First-principles data

Crystal  Space group  System  Theory  Calculated band gap [eV]
Cs2TeCl4I2  No. 139  under 1.5 GPa pressure  DD-RSH-CAM  2.7
Tl2CdPbBr6  R3  -  HSE06  3.2
VPtGa  No. 216  in the NbPtGa lattice  TPSSh  0.8
ordered Zn0.25Cd0.75Se0.5Te0.5  No. 35  -  revPBE0  2.1